- clean Cu(111) vs. amorphous SiO2 with 4.1 OH/nm², initial uptake of bis(hexafluoroacetylacetonato)copper with no inhibitor, precursor at 10 Pa: transition-state theory on optB88-vdW//r2SCAN+rVV10 (no better than guessing on published processes) (remark: r2SCAN+rVV10 missed its lab check on sticking probabilities; first steps on ideal surfaces, not a film's selectivity; one patch of a glass that a learned potential made; the limits are for a further step that takes 1 s or no time; the slab has a lower form; this approach missed its lab check on selectivity; uptake on Cu(111) may be too high) lower bound on the orders of magnitude by which uptake is faster on Cu(111) than on SiO2 at 150 °C 0.0, lower bound on the orders of magnitude by which uptake is faster on Cu(111) than on SiO2 at 350 °C 0.1, log10(uptake rate on Cu(111) / uptake rate on SiO2) at 150 °C, upper limit 1.0, log10(uptake rate on Cu(111) / uptake rate on SiO2) at 350 °C, upper limit 1.8